## GeSb2Te4 (GST124) (space group R3m), freestanding sheet, thickness 1 layer
DFT (LDA) results
remark: doubtful
valence band maximum below the vacuum level: 4.8 eV

## GeSe (germanium selenide) (space group Pnma), neutral Ge vacancy, biaxial ε∥ = +2% on (100), 32 atoms/cell
DFT-PBE results
remark: doubtful
total magnetization of the cell: 0.295 μB
largest on-site spin moment: 0.021 μB

## Mg4Zn2S3Te3 (space group Cm)
r2SCAN+rVV10+SOC results
calculated band-gap energy: 1.4 eV

## HfTiN2 (space group P4/mmm)
RPBE results
DOS within ~0.4 eV of EF: 0.405 states/eV per atom

## GeSi2N4 (space group Pm), C replacing N (site 2 of 8), sublattice concentration 1/16
revPBE results
remark: doubtful: it includes the strain energy of another functional's geometry
substitution energy E_sub: 2.9 eV

## LiYGa4 (space group P-6m2), (11-20)-oriented surface, 8.7-Å-thick slab
DFT-PBE results
surface energy: 1.0 J/m²

## Sn2Si4C5Ge (space group P3m1), Bi replacing Si (site 4 of 4), 6.25% Bi-doped
DFT-PBEsol results
DOS within ~0.4 eV of EF: 0.151 states/eV per atom

## KC (space group Immm), (100)-oriented surface, 7.0-Å-thick slab
HSE03 results
valence band maximum below the vacuum level: 4.6 eV

## ordered Ge0.1875Si0.8125 (space group P1), Ga replacing Si (site 4 of 13), sublattice concentration 1/26
MS2 results
remark: doubtful: it includes the strain energy of another functional's geometry
substitution energy E_sub: 0.9 eV

## ordered Ge0.25Si0.75O2 (space group C2), Sb replacing Si (site 2 of 2), sublattice concentration 1/6
DFT-PBEsol results
total magnetization of the cell: 1 μB
largest on-site spin moment: 0.212 μB

## Sr2MgB2O6 (space group C2/m), (100)-oriented surface, 7.9-Å-thick slab
DFT-PBEsol results
mean NN distance: 1.652 Å
slab thickness between the outermost nuclei: 7.678 Å
minimum interatomic distance: 1.346 Å

## rutile VO2 (space group P42/mnm), (001) surface, 4.2 Å film
DFT-PBEsol results
workfunction: 4.8 eV
observed: VO2 (P21/c): work function = 4.81 eV